HSE06-D3(BJ)//r²SCAN+rVV10 run on H-covered GaN(0001), reaction GaCl(g) → GaCl* (adsorption of a growth species), H on three top atoms in four, 1.05 nm² cell (remark: not checked against measurements) finished: reaction energy for adsorption (negative if exothermic) = -1.99 eV
ωB97M-V//r²SCAN+rVV10 run on AlMe3 adsorbed on bare α-Al2O3(1-102), not dissociated, surface concentration 0.82E14 cm-2 (remark: not checked against measurements) finished: E_ads (vs. ½ Al2Me6) = -2.16 eV